Measurements on Fe (Fm-3m) find a bulk modulus of 127 GPa (fcc, zero-pressure term of linear pressure fit, synchrotron X-ray diffraction).
Q: What does DFT-PBE give for fcc Fe (space group Fm-3m) (remark: not the ground state)?
A: The bulk modulus is 214 GPa.

Task: estimate the DFT-PBE result for ScInSi2O7 (space group C2).
Answer: bulk modulus 153 GPa